Crystal  Symmetry  Case  Functional  Change in volume [%]
MoSiGe  #153  under 9 GPa  hybrid DFT (HSE06)  -3.860
MgCu2GeTe4  #121  under 8 GPa  DFT (r2SCAN)  -11.35
Sc2RuIn  P4/mmm  at 4.5 GPa  DFT (r2SCAN)  -4.068
Sc3C2  P-3m1  at 5 GPa  DFT (r2SCAN)  -6.327
scheelite-type BaWO4  #88  under 1.5 GPa  DFT (r2SCAN)  -2.240
AgCu2SbTe4  #121  under 2 GPa  DFT (r2SCAN)  -3.616
Rb2Cd2F4BrCl  #107  under 1 GPa  DFT (PBEsol)  -3.404
V-Ru-Zn compound VRu2Zn  #123  under 8 GPa  DFT (r2SCAN)  -3.086
Na2CaGeCl6  #146  under 0.5 GPa  DFT (r2SCAN)  -1.639
Mg2HgZnS4 (magnesium mercury zinc sulfide)  #156  under 1 GPa  DFT (r2SCAN)  -1.531
La4Ru4Si3Ge  I4mm  at 0.5 GPa  DFT (r2SCAN)  -0.810
ordered InSe0.75S0.25  #160  under 0.5 GPa  r2SCAN+D3(BJ)  -1.828